Calculated properties

α-germanium(II) telluride, Cl_Te defect
functional: r2SCAN+rVV10
distance from the Cl atom to its nearest neighbour, Ge (charge +1): 2.57 Å
displacement of the Cl atom from the lattice site (charge +1): 0.36 Å